DFT results

| Crystal | Symmetry | Theory | Result |
|---|---|---|---|
| PaPu4O10 | I4/m | DFT (r2SCAN) | J_s 1.00 T; spin polarization of the density of states at the Fermi level 100 % |
| TlUSe2F | P21/m | r2SCAN+rVV10 | J_s 0.17 T |